Calculated properties

crystal & space group & case & functional & remark & result \\
\hline
single Fe adatom on monolayer h-BN & - & - & HSE06+D3(BJ)//r²SCAN+rVV10 & the same calculation in r2SCAN+rVV10 missed its lab check on metal adatoms & adsorption energy relative to the free atom (negative = bound) 0.034 eV \\
thermal ALD of ScSi on Sc/Si-terminated ScSi(010) (axes c < a < b) from Sc(N(CH3)2)3, then SiH3N(CH3)2 & - & doses: 10 Pa for 2 s then 100 Pa for 10 s, with 5 s purges & a mean-field microkinetic model on RPBE//rev-vdW-DF2 (worse than guessing on published processes) & this model missed its lab check; the model has no silicide that is richer in Si; growth from the precursor alone may be false; the model has no sink for the precursor's carbon, so any that stays limits growth; saturation is unsure, as dense layers rebuild the surface; no growth of ScSi, with solid SiC favoured; that may be false, as this functional puts deposition too far uphill & net Sc gain per ALD cycle at a substrate temperature of 100 °C 0.00 atoms/nm² \\
wurtzite AlN & P63mc & Y on Al's site next to Zn on Al's site, in its lowest form at each charge & HSE06 & not checked against measurements & lowest principal value of the defect elastic dipole, q = +1, Fermi energy at the valence-band maximum (expansion positive) 17.9 eV; median eigenvalue of P_ij for q = +1 and E_F = E_v (positive = lattice expansion) 22.0 eV; most positive principal value of the elastic dipole tensor for charge state +1, Fermi level pinned at the VBM (positive for an expansive defect) 24.2 eV \\
CH3CH2CH2C on the Al-terminated (10-11) surface of Ni2Al3 & - & - & r²SCAN+rVV10//rev-vdW-DF2 & the same calculation in rev-vdW-DF2 missed its lab check & formation energy referenced to gas-phase CH4 and H2 2.27 eV \\
V_O + H near the interface of m-HfO2(001) on amorphous SiO2 & - & defect depth 0.8 Å from interface 2, host m-HfO2 & HSE06 & one site in one model; includes a wider rearrangement of the stack; not checked against measurements & binding energy (positive if bound) relative to interstitial H 4.7 Å into the monoclinic HfO2 (Fermi level at the CBM of monoclinic HfO2) 0.91 eV \\
tetragonal ordered AlSb0.5As0.5 & P-4m2 & phosphorus-for-aluminum substitution, chemically ordered alloy & HSE06 & - & zero-phonon energy for hole capture at a centre of charge 0 0.71 eV; relaxation energy for hole capture in charge state 0 0.18 eV; mean energy of the phonons coupled to hole capture by a centre of charge 0 29 meV; lower bound on the HR factor for hole capture at charge 0 6.4; crossing-point barrier for nonradiative multiphonon hole capture by the center in charge state 0 0.37 eV; photoluminescence peak energy for radiative recombination of a valence-band hole with the defect in charge state 0 0.52 eV \\
silicon-doped InSb (F-43m) with a dopant concentration of 2.3×10²⁰ atoms/cm³ (1.56% of the indium replaced) & - & ordered array of charge-neutral dopants, undoped lattice constants from r2SCAN+rVV10 & r²SCAN & not checked against measurements & SOC correction to E_F − E_C in a rigid-band model of the pristine host at equal electron density -0.123 eV \\
shorted parallel-plate capacitor made of (0001)-oriented WZ Zn0.67Mg0.33O and (111)-oriented, titanium-terminated TiC electrodes & - & rock-salt TiC contacts strained to fit a film 8 cation layers thick, ordered alloy with the less common cation in zigzag chains, single polarization domain & LDA on r²SCAN+rVV10 geometries & the same calculation in HSE06 missed its lab check; the electrode is strained by up to 6.1%; an interface reacted; carriers spilled into the film in r2SCAN+rVV10, so barriers and fields reflect a pinned band edge, not the interface & φ_Bn at the interface where P points from the electrode into the film -1.02 eV; Schottky barrier for electrons Φ_Bn (P toward the contact) -0.05 eV; hole SBH at the interface on the tail side of the polarization vector 2.66 eV; hole barrier height for polarization directed toward the interface 1.69 eV \\
the gas-phase dissociation MnCpF → MnCp + F & - & - & CCSD(T)//ωB97X-D3(BJ) & not checked against measurements & bond dissociation energy at 0 K 5.47 eV \\
polar orthorhombic Hf0.5Zr0.5O2 (space group 29) with a cation-site Ce fraction of 12.5% & - & (111) epitaxial film, biaxial strain of +2%, alloy modelled by one Hf14Zr14Ce4O64 SQS, spatially uniform switching where the spacer layers turn polar and the polar layers turn into spacers & LDA & not checked against measurements & E_reversed − E_initial (dopants fixed in place) 5.7 meV per formula unit; spontaneous polarization P_s (half the switched charge along c) 45.9 μC/cm2 \\
SiO2 on Si0.75Ge0.25(001) coherently strained to Si & - & Si dangling bond (backed by two Si and one Ge, a centre of the Pb family) near the interface, 0.9 Å into the Si0.75Ge0.25 from interface 1, total charge 0, reaction: Si• + H2S → Si-SH + H & HISS & one path at one site in one model; the bonds that change differ from those named; the released atom ends up bonded, not free; an end point may not be fully relaxed; not checked against measurements & energy of the initial state with respect to the neutral dangling bond plus free H2S 0.62 eV; ΔE_TS vs. DB⁰ + H2S(g) 1.16 eV; ΔE_FS vs. DB⁰ + H2S(g) 0.14 eV \\
clean GaP(110) & - & etch step (*P)2(*PH)GaCl → the surface without it + GaCl(g) (GaCl leaving; once the site has reacted with 1 HCl), 1.25 nm² supercell & r²SCAN+rVV10 & a structure isn't fully relaxed; it's only for a move to another site; its electronic state is in doubt; the saddle may be that of another motion & Ga–P separation at the saddle point (shortest of 3 bonds broken in the reaction) 2.94 Å; Ga–P separation at the saddle point (longest of 3 bonds broken in the reaction) 5.16 Å; lower bound on the magnitude of the transition-state imaginary frequency 186 cm⁻¹ \\
amorphous In-Ga-Zn-O (In:Ga:Zn = 1:2:1) & - & Zn atom (neighbours O at 1.92, 1.95, 1.98 and 2.09 Å; nearest metal Ga at 3.07 Å; 2.68 Å from the defect) at an O vacancy with one H 3.4 Å away (charge 0; as H on metal; the missing O was bonded to 1 In, 2 Ga and 1 Zn; the metals nearest to the vacant site are In at 1.8 Å, Zn at 2.0 Å, Ga at 2.5 Å, Ga at 3.2 Å and Ga at 3.3 Å) & r²SCAN & a learned potential made the glass; this form is never the stable one in HSE06 & s-projected atomic spin population (PAW sphere) 0.004 electrons; p contribution to the atom's net spin in its projector augmented-wave (PAW) sphere 0.004 electrons; d-orbital spin population in the atom's PAW sphere 0.004 electrons \\
gaseous SnMeF2 & - & name: difluoro(methyl)tin & binary-encounter-Bethe (BEB) theory on G0W0 levels//ωB97X-D3(BJ) & not checked against measurements & total electron-impact ionization cross section at 70 eV 8.80 Å²; total electron-impact ionization cross section at 100 eV 8.85 Å²; total electron-impact ionization cross section at 200 eV 7.42 Å²; total electron-impact ionization cross section at 500 eV 4.56 Å²; total electron-impact ionization cross section at 1000 eV 2.82 Å² \\
diamond (space group Fd-3m) doped with 1.56 at.% substitutional tin on carbon sites (2.8×10²¹ atoms/cm³) & - & periodically repeated neutral dopants, lattice constants fixed at the undoped r2SCAN values, no SOC & LAK on r²SCAN geometries & not checked against measurements & number of free carriers per dopant atom in the host bands 0.00 \\
orthorhombic HfO2 (hafnium(IV) oxide) & Pca2_1 & complex formed by the oxygen self-interstitial and the oxygen self-interstitial, charge -1, spin 1/2, about C1 symmetry, nucleus: O with 1 O at 2.01 Å and 3 Hf at 2.05 to 2.47 Å, part of the defect and with the most spin & HSE06 & this charge is never the stable one; the electron may be partly the host's own & ¹⁷O Fermi contact term -62.9 MHz; electron–nuclear dipolar coupling constant T for ¹⁷O (A∥ = A_iso + 2T) -90.7 MHz; e²qQ/h for ¹⁷O -8.23 MHz; η_EFG 0.24; Voronoi atomic spin population ρ 0.551 electrons; s-projected spin magnetization within the atom's PAW sphere 0.011 electrons \\
Si(100)-p(2×2) (clean, buckled dimers) & - & surface Si atom (bonded to 3 Si, and to O of the adsorbate; 0.4 Å below the adsorbate-free surface's top heavy atom; one of 2 alike) beside intact adsorbed MoO2Cl2, adsorption density 0.85 nm⁻² & r²SCAN+rVV10 & at best metastable, as a reacted form is lower & lower end of the Si–Si bond-length range 2.34 Å; upper end of the Si–Si bond-length range 2.50 Å; bond length between surface Si and adsorbate O 1.74 Å \\
the reaction CH2NH* → CH2N* + H* on Al/Ru-terminated RuAl(110) & - & - & rev-vdW-DF2 & - & N-H bond length in the transition state (breaking bond) 1.36 Å; modulus of the imaginary harmonic frequency of the transition structure on a rigid slab 1074 cm⁻¹; net charge on the adsorbate at the saddle point (Bader partitioning) -0.83 e; ΔZPE‡ (forward) -0.12 eV \\
amorphous In-Ga-Zn-O (In:Ga:Zn = 3:2:1) & - & O atom (bonded to 2 In and 1 Ga; 3.55 Å from the defect) at an O vacancy (charge 0; the missing O was bonded to 2 In, 1 Ga and 1 Zn; nearest metals Ga at 1.5 Å, In at 2.1 Å, In at 2.6 Å, Zn at 2.9 Å and Zn at 3.0 Å) & r²SCAN & such values missed their lab check; a learned potential made the glass & ¹⁷O QCC (C_Q) 4.35 MHz; quadrupolar asymmetry 0.76 \\
a-In-Zn-O (cation ratio In:Zn = 2:1) & - & O atom (bonded to 4 In; 2.35 Å from the defect) at an O vacancy (charge 0; the missing O was bonded to 4 In; nearest metals In at 2.0 Å, In at 2.0 Å, In at 2.5 Å, In at 2.6 Å and In at 3.3 Å) & HSE06 on r²SCAN geometries & such values missed their lab check; a learned potential made the glass; it may ionize in a larger cell; includes a lasting rearrangement of the glass & ¹⁷O QCC (C_Q) 2.48 MHz \\
cubic ordered Mg0.125Zn0.875Se & F-43m & iodine-for-selenium substitution, ordered alloy, 16e site, 4 Zn neighbours at a mean 2.47 Å & r²SCAN with HSE06 band edges + a hydrogenic model with r²SCAN's band mass & the host's gap may be too narrow; this method missed its lab check & (0/+) thermodynamic transition level above the valence band edge 2.47 eV; (0/+) thermodynamic transition level below the conduction band edge 0.02 eV \\
Ag atom dissolved interstitially in amorphous Ta36Si14N50 & - & initially placed in the largest voids and relaxed, averaged over sites & r²SCAN & this method missed its lab check; a learned potential made the glass; other atoms move most in some hops; some hops don't start from their lowest state; the glass settled further at some sites; an estimate, as the glass settled further at some sites; single hops understate the barrier to diffusion & solution energy at the saddle point of the lowest-barrier hop, relative to bulk Ag 3.26 eV \\
amorphous In-Ga-Zn-O (In:Ga:Zn = 1:1:2) & - & Ga atom (bonded to 4 O; 2.84 Å from the defect) at interstitial H (charge -1; as a hydroxyl; nearest metals Zn at 2.5 Å, Zn at 2.5 Å, Zn at 2.7 Å, Ga at 2.8 Å and In at 3.1 Å) & LAK on r²SCAN geometries & such values missed their lab check; a learned potential made the glass; it may ionize in a larger cell; metals trap two of the electrons, and in HSE06 such forms are almost never as stable as charge +1; includes a lasting rearrangement of the glass & NQCC C_Q for Ga-71 -21.7 MHz \\
single Al adatom on diamond(111):H with every top C atom bearing one H & - & - & PBEsol & the same calculation in r2SCAN+rVV10 missed its lab check on metal adatoms & adsorption energy relative to the free atom (negative = bound) -0.252 eV \\